Simulation summary

optB88-vdW//rev-vdW-DF2 predicts that the reaction HI* → H* + I* on Si-terminated tetragonal MoSi2(112) precovered with 14.5 O per nm² (1.24 nm² cell) (remark: not checked against measurements; the surface itself rearranges; the layer has a lower arrangement that the search missed; may include a further rebuilding of the surface; the products may have a lower form, or attract) has a surface reaction energy ΔE, each adsorbate in its own cell of -1.66 eV.

RPBE//r2SCAN+rVV10 gives Si(100)-(2×1), with one H on each dimer atom, after replacing 1.7 H per nm² by Cl (1.18 nm² cell) (remark: r2SCAN+rVV10 missed its lab check on level shifts) a vacuum level offset between the modified and unmodified surfaces (modified minus unmodified), referenced to the bulk-like region of the slab of 0.37 eV.

PBE0-D3(BJ)/SMD//B3LYP-D4 with no outer waters predicts that the aqueous conversion of [Ga(SO3)(H2O)5]⁺ (octahedral, singlet, ligand bound by 1 O) to [Ga(SO3)(H2O)4]⁺ (octahedral, singlet, ligand bound by 2 O) (balanced by liquid water; ligand, in any protonation state: sulfite) (remark: not checked against measurements) has a ΔG° at 25 °C of 9.4 kJ/mol.

r2SCAN on r2SCAN+rVV10 geometries gives a surface W atom (bonded to H and 10 W, and to C and Ga of the adsorbate; 0.1 Å above the adsorbate-free surface's top heavy atom) beside reacted GaMe3 (split into CH3Ga (on W) and 2 × CH3 (on W)) on bare W(110) (coverage 0.88 per nm²) (remark: other products may be lower) an atoms-in-molecules (AIM) charge on W in the ground state of 0.19 e and an atoms-in-molecules (AIM) charge on W with the core vacancy present and its charge counted of -0.40 e.

PBE0-D3(BJ)//ωB97X-D3(BJ) gives the gas-phase dissociation SiMe3(OtBu) → SiMe2(OtBu) + CH3 (remark: not checked against measurements) a BDE(0 K) of 3.79 eV.

scalar-relativistic LDA gives a two-atom system of uncharged Rh and Ba in free space (lowest-energy electronic solution found, head-on encounter, energy as ECM) (remark: not checked against measurements) a minimum approach distance at an energy of 1000 eV of 0.718 Å and a minimum approach distance at an energy of 3000 eV of 0.521 Å.

r2SCAN-D4//ωB97X-D3(BJ) gives gaseous GeBr⁻ (triplet, anion of: bromogermylidyne radical) (remark: the singlet is spin-contaminated, so the true gap is probably about twice this) an E(singlet) − E(triplet) of 0.21 eV.

DFT-r2SCAN predicts that an O atom (of a hydroxyl; neighbours Zn at 1.98 Å (which has 5 O), In at 2.23 Å (5 O), In at 2.38 Å (6 O); H at 0.973 Å; 0.97 Å from the defect) at interstitial H (charge -1; as a hydroxyl; nearest metals Zn at 2.4 Å, In at 2.6 Å, In at 2.6 Å, In at 3.0 Å and In at 3.0 Å) in amorphous indium gallium zinc oxide with an atomic ratio of In:Ga:Zn = 4:2:3 (remark: not checked against measurements; a learned potential made the glass; it may ionize in a larger cell; metals trap two of the electrons, and in HSE06 such forms are almost never as stable as charge +1; includes a lasting rearrangement of the glass; without the cell's charged background, about 0.2 eV higher per unit of positive charge; with the core hole its sign may differ) has an initial-state O 1s core-level shift (CLS) from the mean O binding energy in the defect-free film of 0.62 eV and an O 1s binding energy shift in the initial-state approximation, relative to the same atom without the defect of 0.42 eV.

r2SCAN+rVV10 gives an N atom (in C8H21HfN2O; bonded to 2 C and Hf; one of 2 alike) of the adsorbed product of the step O-Hf(NEt2)3* + H2O → O-Hf(NEt2)2(OH)* + HNEt2 (earlier: Hf(NEt2)4 binds at O-H and loses NEt2 as HNEt2) on α-cristobalite SiO2(101) with 4.9 single silanols per nm² (coverage 0.61 per nm²) (remark: the product may have lower forms) a shortest N–C bond length of 1.45 Å, a longest N–C bond length of 1.46 Å, a d_N-Hf of 2.01 Å and a height relative to the topmost heavy atom of the surface before adsorption of 2.6 Å.

r2SCAN ΔSCF on r2SCAN+rVV10 geometries predicts that a Zr atom (in C6H18N3O3Zr; bonded to 3 N, and to 2 O of the surface) of the adsorbed product of the step O-Zr(NMe2)3* + O3 → O-Zr(NMe2)2(NMeCH2-OOOH)* (earlier: Zr(NMe2)4 binds at O-H and loses NMe2 as HNMe2) on hydroxylated m-ZrO₂(1̄11) at a bridging OH coverage of 4.5 nm⁻² (at a coverage of 0.75/nm²) (remark: its lab check passed, but had no case like this; the product may have lower forms; less sure for a transition metal in a compound) has a Zr 3d5/2 chemical shift referenced to the substrate's own Zr 3d5/2 line of -0.69 eV, an initial-state contribution to the Zr 3d5/2 core-level shift relative to the substrate peak of -0.68 eV and a screening component of the substrate-referenced zirconium 3d5/2 binding-energy shift of -0.01 eV.

r2SCAN+rVV10//rev-vdW-DF2 predicts that the reaction H2O* + Cl* → HCl* + OH* on Al/Rh-terminated RhAl(110) (remark: the same calculation in rev-vdW-DF2 missed its lab check) has an activation energy relative to the separately adsorbed reactants of 1.13 eV.

r2SCAN+rVV10 predicts that single Bi atom on unsupported 1H-phase MoSe₂ monolayer with a Mo vacancy and three of the Se atoms bonded to it also missing, cut from the upper face (at the first-order saddle point of the penetration path) has a z − z_mid, with z_mid the mid-plane of the sheet of -0.88 Å, a Bader charge on the Bi atom of 0.42 e, a Hirshfeld spin moment of Bi of 0.07 Bohr magnetons, a net spin magnetization of 1 Bohr magnetons, a shortest Bi-Se distance of 2.72 Å and a shortest Bi-Mo distance of 2.75 Å.